Simulation summary

PBEsol ΔSCF on HSE06+D3(BJ) geometries gives an O atom (bonded to 3 Hf at 2.03 to 2.10 Å; 6.3 Å into the amorphous HfO2 from the interface) in a stack of a-HfO2/ML-WS2 (remark: atoms' shifts narrowly missed their lab check; one small model of the interface) an O 1s chemical shift from the average binding energy in the bulk-like region of the amorphous HfO2 of 0.00 eV, an initial-state ΔBE(O 1s) vs. mean line in the a-HfO2 interior of -0.05 eV and a screening contribution to the O 1s binding energy shift relative to the average in the amorphous HfO2 interior of 0.05 eV.
RPBE//rev-vdW-DF2 predicts that the reaction NH3* → NH2* + H* on Mo(110) precovered with 12.5 CO per nm² (1.12 nm² cell) (remark: any barrier to entering the layer is left out) has a saddle-point energy with respect to the gaseous reactant of 1.52 eV.
optB88-vdW//r2SCAN+rVV10 predicts that the reaction MoOCl4 → MoOCl3* + Cl* on amorphous-like RuO2 layer on Ru(0001) with 3.8 surface OH per nm² (modelling Ru's native oxide) (1.57 nm² cell) (remark: not checked against measurements; its electronic state is in doubt; one patch of a glass that a learned potential made) has a reaction energy from the separated reactants to the adsorbed products, with the surface annealed of -1.83 eV.
LDA on r2SCAN+rVV10 geometries gives a slab model of the tetragonal Hf0.5Zr0.5O2 (100) surface (P42/nmc, free-standing, 8 cation layers) (indexed on a 3.6 × 3.6 × 5.2 Å cell, Hf and Zr in alternate planes, at +1.5% biaxial strain, bare) (remark: not checked against measurements; the film left that phase as it relaxed, and what it became depends on the search) a surface excess energy per unit area, averaged over both sides and referenced to the equally strained crystal of 1.461 J/m2, an E − E_bulk(monoclinic P21/c, unstrained) of 554.7 meV per cation and a magnitude of the vacuum-level offset between the two faces of 0.00 eV.
r²SCAN predicts that an O atom (neighbours Zn at 1.82 Å (which has 3 O), In at 2.11 Å (6 O), In at 2.21 Å (5 O), In at 2.36 Å (5 O); 2.58 Å from the defect) at an O vacancy holding two H (charge 0; as two H on metals; the missing O was bonded to 3 In and 1 Zn; nearest metals In at 2.0 Å, In at 2.2 Å, In at 2.3 Å, Zn at 3.1 Å and Ga at 3.6 Å) in amorphous InGaZnO_x (In/Ga/Zn molar ratio 2/1/1) (remark: not checked against measurements; a learned potential made the glass; with the core hole its sign may differ) has an initial-state ΔBE(O 1s) vs. the O mean in the defect-free film of 0.46 eV and a ΔE_B(O 1s, initial state) with respect to the same site in the defect-free cell of 0.52 eV.
r2SCAN ΔSCF on r2SCAN+rVV10 geometries gives a C atom (bonded to 3 H and C; C-C 1.52 Å) of intact adsorbed SiMe3(NEt2) on Ru(0001), with a quarter layer of O in hcp hollows (2×2) (coverage 0.99 per nm²) (remark: not checked against measurements) an initial-state part of the C 1s shift (relative to C bonded to 3 H and C in gaseous SiMe3(NEt2), after adding the adsorbate-free surface's work function) of 1.15 eV.
LAK on r2SCAN geometries gives a Ga atom (bonded to 4 O; to 5 O without the defect; 2.34 Å from the defect) at an O vacancy holding two H (charge +2; as one H on metal and a hydroxyl; the missing O was bonded to 1 In and 3 Ga; nearest metals Ga at 1.9 Å, Ga at 2.2 Å, Ga at 2.3 Å, In at 2.5 Å and Ga at 3.6 Å) in amorphous InGaO_x (In/Ga = 1/5) (remark: such values missed their lab check; a learned potential made the glass; the sign means little, as η is near 1) a gallium-71 quadrupolar coupling C_Q of 20.3 MHz.
rev-vdW-DF2 predicts that the dissociation of adsorbed CH3CHCH2N(CH3)CH3 into adsorbed CH3CHCHN(CH3)CH3 and H on the Ni/Si-terminated NiSi(111) surface (remark: the barrier may be too low, as DFT didn't follow the whole path) has a breaking C-H bond distance at the TS of 1.83 angstrom, a transition-state imaginary-mode wavenumber with immobile slab atoms, sign dropped of 85 1/cm, a total net Bader charge of the adsorbed species in the TS geometry of -0.60 e and an E_ZPE(TS) − E_ZPE(IS) of -0.17 eV.
transition-state theory on HSE06-D3(BJ)//r2SCAN+rVV10 with a CCSD(T) cluster correction predicts that the reaction Si-H* + GaMe3 → Si-GaMe2* + CH4 (ligand exchange on a hydrogen-ended surface) on Si(111) slab whose topmost Si atoms each carry one H (1.15 nm² cell) (remark: not checked against measurements) has a log10 k for the surface reaction of the adsorbed reactant (k in s⁻¹, 300 °C) of -0.6 and a log10 k for the surface reaction of the adsorbed reactant (k in s⁻¹, 400 °C) of 1.2.
optB88-vdW//rev-vdW-DF2 predicts that C adatom overlayer on Ir(211) (1.09 nm² cell) (remark: lies above a mixture of thinner and denser layers in rev-vdW-DF2) has an E_f per adsorbate at 6.4 nm⁻² (average, referenced to CH4(g) and H2(g)) of 1.80 eV.
r2SCAN+rVV10 predicts that a NaCl-type MgO–BeO superlattice with (111) orientation (2 and 1 cation planes in turn, stress-free, space group Pc, pseudocubic axes a ≤ b ≤ c) (remark: this method missed its lab check; the rock-salt cell is probably only metastable; the rock-salt cell is far from its ideal form; functionals give different space groups) has a soft-mode frequency ω_s in the a direction of 421 1/cm, a soft-mode wavenumber along b of 421 1/cm, a soft-mode frequency (E ∥ c) of 323 1/cm, a soft-mode fraction of the ionic dielectric constant along a of 0.15, a fraction of the b-axis ionic permittivity due to the soft mode of 0.15 and a relative weight of the soft mode in the phonon part of the permittivity (E ∥ c) of 0.13.
HSE06 predicts that LaPd2Al3 in P6/mmm, hexagonal (r2SCAN structure) has a ρ₀λ product along a (constant mean free path approximation) of 10.8 ×10⁻¹⁶ Ω m², a product of bulk resistivity and electron mean free path for current along c, with constant mean free path of 15.5 ×10⁻¹⁶ Ω m² and a resistivity-mean free path product ρλ in the constant-λ approximation (from the orientationally averaged conductivity) of 12.0 ×10⁻¹⁶ Ω m².